Simulation summary

At the TASK level, a Ga dangling bond (backed by two As and one O) with Si in place of the Ga near the interface of Al2O3 on cation-terminated In0.5Ga0.5As(001) (0.4 Å into the In0.5Ga0.5As from interface 1, the upper cation-terminated (001) face of In0.5Ga0.5As against Al2O3) (remark: one site in one model; one charge is only metastable; the same calculation in HSE06 missed its lab check) shows an ε(0/-1) − E_VBM, In0.5Ga0.5As of 2.24 eV.